r2SCAN meta-GGA run on amorphous indium zinc hafnium oxide (In₀.₆₄Zn₀.₂₈Hf₀.₀₈O₁.₄) (remark: a learned potential made the glass) finished: dielectric constant κ (static) = 15.1